cubic perovskite O$_3$SrTi, $\mathrm{Co_{Sr}}$ | r2SCAN meta-GGA | Bader charge of the Co atom (defect charge +3) 1.68 e | Bader charge of the Co atom (defect charge 0) 1.34 e | Bader charge of the Co atom (defect charge -1) 0.98 e
MgZn3Se4 in P-43m, interstitial Co, an ordered alloy | r2SCAN meta-GGA | Bader charge of the Co atom (defect charge +2) 0.75 e | Bader charge of the Co atom (defect charge +1) 0.50 e | Bader charge of the Co atom (defect charge 0) 0.23 e
cubic O$_3$Sc$_2$ in Ia$\bar{3}$, $\mathrm{Co_{i}}$ | r2SCAN meta-GGA | Bader charge of the Co atom (defect charge +4) 1.52 e | Bader charge of the Co atom (defect charge +3) 1.29 e | Bader charge of the Co atom (defect charge +2) 1.20 e | Bader charge of the Co atom (defect charge +1) 0.75 e | Bader charge of the Co atom (defect charge -1) 0.08 e | Bader charge of the Co atom (defect charge -2) -0.20 e